Simulation summary

KLi2Sb (Amm2) | PBEsol (remark: doubtful: the cell's symmetry or starting geometry may have kept it from a lower structure) | average nearest-neighbor distance at the 2-coordinate K site 3.024 Å